aluminum nitride AlN, pair made of Hf at the Al position and Li at the Al position (HfAl–LiAl), charge +1, spin 1, about Cs symmetry, nucleus: Al with 4 N at 1.87 to 1.89 Å, 1.89 Å from the atom with the most spin, mean of 2 alike, the higher in isotropic coupling's size of 2 such by HSE06 -> ²⁷Al CQ 3.94 MHz, nuclear quadrupole coupling asymmetry η 0.52, Voronoi spin population of the atom -0.002 electrons, spin-up minus spin-down s occupation in the atom's PAW sphere -0.003 electrons, net p-electron spin within the atom's projector augmented-wave sphere -0.005 electrons, atomic d spin population ρd (PAW sphere) 0.004 electrons
corundum (Al₂O₃), pair made of Ge at the Al position and Hf at the Al position (GeAl–HfAl), charge -1, spin 1/2, about C3 symmetry, nucleus: Al with 6 O at 1.85 to 1.98 Å, 4.73 Å from the atom with the most spin, mean of 3 alike by r²SCAN on HSE06 geometries -> ²⁷Al CQ 2.19 MHz, Voronoi spin population of the atom 0.001 electrons
ordered Hf₀.₅Zr₀.₅O₂ [Pc], pair made of Al at the Hf position and Al at the Hf position (AlHf–AlHf), polar orthorhombic phase, Hf and Zr in alternate (001) planes, charge -1, spin 1/2, about C1 symmetry, nucleus: Al with 5 O at 1.86 to 2.21 Å, part of the defect, 2.75 Å from the atom with the most spin by DD-PBE0 on HSE06 geometries (remark: this charge is never the stable one) -> ²⁷Al CQ 6.76 MHz, Voronoi spin population of the atom -0.001 electrons